Calculated properties

Task: estimate the GFN1-xTB (tight binding) result for Al2PAs (R3m) (on the lattice of Ga2PAs) (remark: without LO-TO splitting).
Answer: highest-frequency Γ mode without LO–TO splitting 343 cm-1